crystal & system & method & remark & result \\
\hline
aqueous AlCl2(H2O)-OAl(OH)2(H2O) + HF reaction (Al–O cleavage, Al2O3 cluster model) & 3 further explicit waters, etchant at 1 mol/L, a path on which the metal first binds the new group & ωB97M-V/C-PCM//B3LYP-D4 & this method missed its lab check; the metal has fewer neighbors than in many solids, so may react far more easily than its film; the metal may hold too few waters; ωB97M-V's barriers on metals are below measured ones; forms with a further bridge, which can be much lower, were left out & Gibbs free energy of activation ΔG‡ at 25 °C for the greatest climb from the reactants or any previously reached minimum 53.8 kJ/mol; log10 of the pseudo-first-order Eyring rate constant per bond in s⁻¹ at 25 °C and 1 mol/L etchant 3.4 \\
Si–Ge bond cleavage in SiF3-Ge(SiH3)3 (a cluster model of SiGe) by F⁻ in aqueous solution & 3 further explicit waters, etchant at 1 mol/L, associative path & LC-ωPBE-D3(BJ)/SMD//B3LYP-D4 & this method missed its lab check; rough, as its top isn't a saddle; ωB97M-V's barriers for Ge and SiGe are far above those from measured etch rates & Gibbs free energy of activation ΔG‡ at 25 °C for the greatest climb from the reactants or any previously reached minimum 40.4 kJ/mol; log10 of the pseudo-first-order Eyring rate constant per bond in s⁻¹ at 25 °C and 1 mol/L etchant 5.7 \\
aqueous cleavage of the In-O bond of In(OH)2(H2O)-OSn(OH)3 (a cluster model of an oxide of In, Ga, Zn or Sn, such as IGZO or ITO) by water & 3 further explicit waters, in pure water, hydrolysis & ωB97M-V/C-PCM//B3LYP-D4 & this method missed its lab check; the metal has fewer neighbors than in many solids, so may react far more easily than its film; the metal may hold too few waters; ωB97M-V's barriers on metals are below measured ones; forms with a further bridge, which can be much lower, were left out & Gibbs free energy of activation ΔG‡ at 25 °C for the greatest climb from the reactants or any previously reached minimum 41.6 kJ/mol; log10 of the Eyring rate constant per bond (s⁻¹) in pure water at 25 °C 5.5 \\
Ge-Ge bond oxidation by aqueous H2SO5 in wet etching of germanium (modeled as a GeH(GeH3)2-GeH3 cluster) & 3 further explicit waters, etchant at 1 mol/L, its parts already together, one-step oxidation & r2SCAN-D4/SMD//B3LYP-D4 & this method missed its lab check; B3LYP-D4 and ωB97M-V disagree, so the saddle may be misplaced; ωB97M-V's barriers for Ge and SiGe are far above those from measured etch rates & Gibbs free energy of activation ΔG‡ at 25 °C for the greatest climb from the reactants or any previously reached minimum 83.2 kJ/mol; decadic logarithm of the Eyring–Polanyi rate per bond in s⁻¹ at 25 °C with the pre-formed etchant complex at 1 mol dm⁻³ -1.8 \\
scission by aqueous OH⁻ of the Ta–N bond in a TaO(OH)2-NHTaO(OH)2 cluster modeling the oxidized surface of tantalum nitride & 3 further explicit waters, etchant at 1 mol/L, hydrolysis & PBE0-D3(BJ)/SMD//B3LYP-D4 & this method missed its lab check; the metal has fewer neighbors than in many solids, so may react far more easily than its film; the metal may hold too few waters; ωB97M-V's barriers on metals are below measured ones; forms with a further bridge, which can be much lower, were left out & Gibbs free energy of activation ΔG‡ at 25 °C for the greatest climb from the reactants or any previously reached minimum 37.4 kJ/mol; log10 of the pseudo-first-order Eyring rate constant per bond in s⁻¹ at 25 °C and 1 mol/L etchant 6.2 \\
aqueous Si(OH)2F-OSi(OH)3 + H3PO4 reaction (Si–O cleavage, SiO2 cluster model) & 6 further explicit waters, etchant at 1 mol/L, an alternative to the lowest path found, associative path & ωB97M-V/C-PCM//B3LYP-D4 & this method missed its lab check & Gibbs free energy of activation ΔG‡ at 25 °C for the greatest climb from the reactants or any previously reached minimum 73.6 kJ/mol \\
aqueous In(OH)2(H2O)-AsH2 + HF reaction (In–As cleavage, InAs cluster model) & no further explicit waters, etchant at 1 mol/L, an alternative to the lowest path found, a path on which the metal first binds the new group & r2SCAN-D4/SMD//B3LYP-D4 & this method missed its lab check; the metal has fewer neighbors than in many solids, so may react far more easily than its film; the metal may hold too few waters; ωB97M-V's barriers on metals are below measured ones & Gibbs free energy of activation ΔG‡ at 25 °C for the greatest climb from the reactants or any previously reached minimum 102.9 kJ/mol \\
the aqueous oxidation of the Si-H bond of SiH2(SiH3)-H (a cluster model of silicon) by H2O2 with NH3 & 3 further explicit waters, etchant at 1 mol/L, its parts already together, an alternative to the lowest path found, one-step oxidation & ωB97M-V/C-PCM//B3LYP-D4 & this method missed its lab check & Gibbs free energy of activation ΔG‡ at 25 °C for the greatest climb from the reactants or any previously reached minimum 122.5 kJ/mol \\
aqueous cleavage of the Si-N bond of Si(SiH3)2(NH2)-NHSiH3 (a cluster model of silicon-rich nitride) by F⁻ & 3 further explicit waters, etchant at 1 mol/L, associative path & ωB97M-V/C-PCM//B3LYP-D4 & this method missed its lab check; rough, as its top isn't a saddle; ωB97M-V's Si-N barriers are far below those from measured etch rates & Gibbs free energy of activation ΔG‡ at 25 °C for the greatest climb from the reactants or any previously reached minimum 81.3 kJ/mol; log10 of the pseudo-first-order Eyring rate constant per bond in s⁻¹ at 25 °C and 1 mol/L etchant -1.5 \\
Si–N bond scission by NH4⁺/HF2⁻ in water for the Si(NH2)(OH)2-NH2 cluster model of silicon nitride & 3 further explicit waters, etchant at 1 mol/L, its parts already together, associative path & ωB97M-V/C-PCM//B3LYP-D4 & this method missed its lab check; ωB97M-V's Si-N barriers are far below those from measured etch rates & Gibbs free energy of activation ΔG‡ at 25 °C for the greatest climb from the reactants or any previously reached minimum 29.9 kJ/mol; decadic logarithm of the Eyring–Polanyi rate per bond in s⁻¹ at 25 °C with the pre-formed etchant complex at 1 mol dm⁻³ 7.6 \\
the aqueous oxidation of the Si-Si bond of SiH2(SiH3)-SiH3 (a cluster model of silicon) by H2O2 with NH3 & 3 further explicit waters, etchant at 1 mol/L, its parts already together, an alternative to the lowest path found, multistep oxidation & ωB97M-V/C-PCM//B3LYP-D4 & this method missed its lab check; rough, as a constrained structure stands in for a saddle & Gibbs free energy of activation ΔG‡ at 25 °C for the greatest climb from the reactants or any previously reached minimum 95.7 kJ/mol \\
aqueous MoO2(OH)-OMoO2OH + HBr reaction (Mo–O cleavage, MoO3 cluster model) & 3 further explicit waters, etchant at 1 mol/L, its parts already together, a path on which the metal first binds the new group & r2SCAN-D4/SMD//B3LYP-D4 & this method missed its lab check; the vibrations don't confirm a saddle; the metal has fewer neighbors than in many solids, so may react far more easily than its film; the metal may hold too few waters; ωB97M-V's barriers on metals are below measured ones; forms with a further bridge, which can be much lower, were left out & Gibbs free energy of activation ΔG‡ at 25 °C for the greatest climb from the reactants or any previously reached minimum 48.3 kJ/mol; decadic logarithm of the Eyring–Polanyi rate per bond in s⁻¹ at 25 °C with the pre-formed etchant complex at 1 mol dm⁻³ 4.3 \\
the aqueous cleavage of the Sc-N bond of ScF2(H2O)-NHSc(OH)2(H2O) (a cluster model of ScN) by H2O2 (keeping its O-O bond) & 3 further explicit waters, etchant at 1 mol/L, a path on which the metal first binds the new group & ωB97M-V/SMD//B3LYP-D4 & this method missed its lab check; the metal has fewer neighbors than in many solids, so may react far more easily than its film; the metal may hold too few waters; ωB97M-V's barriers on metals are below measured ones; forms with a further bridge, which can be much lower, were left out & Gibbs free energy of activation ΔG‡ at 25 °C for the greatest climb from the reactants or any previously reached minimum 49.3 kJ/mol; log10 of the pseudo-first-order Eyring rate constant per bond in s⁻¹ at 25 °C and 1 mol/L etchant 4.2 \\
Si-Si bond cleavage in Si(SiH3)F2-SiH3 (a cluster model of silicon) by OH⁻ in aqueous solution & 6 further explicit waters, etchant at 1 mol/L, associative path & ωB97M-V/C-PCM//B3LYP-D4 & this method missed its lab check; the vibrations don't confirm a saddle & Gibbs free energy of activation ΔG‡ at 25 °C for the greatest climb from the reactants or any previously reached minimum 38.1 kJ/mol; log10 of the pseudo-first-order Eyring rate constant per bond in s⁻¹ at 25 °C and 1 mol/L etchant 6.1 \\
oxidation of Si(OH)3-H at its Si-H bond by H2O2 with F⁻ ions in aqueous solution & 3 further explicit waters, etchant at 1 mol/L, its parts already together, an alternative to the lowest path found, multistep oxidation & PBE0-D3(BJ)/SMD//B3LYP-D4 & this method missed its lab check & Gibbs free energy of activation ΔG‡ at 25 °C for the greatest climb from the reactants or any previously reached minimum 89.9 kJ/mol \\
In–N bond breaking in InF2(H2O)-NHIn(OH)2(H2O) (InN model cluster) by H2O2(aq) with its O–O bond retained & 3 further explicit waters, etchant at 1 mol/L, a path on which the metal first binds the new group & LC-ωPBE-D3(BJ)/SMD//B3LYP-D4 & this method missed its lab check; the metal has fewer neighbors than in many solids, so may react far more easily than its film; the metal may hold too few waters; ωB97M-V's barriers on metals are below measured ones; forms with a further bridge, which can be much lower, were left out & Gibbs free energy of activation ΔG‡ at 25 °C for the greatest climb from the reactants or any previously reached minimum 72.2 kJ/mol; log10 of the pseudo-first-order Eyring rate constant per bond in s⁻¹ at 25 °C and 1 mol/L etchant 0.1 \\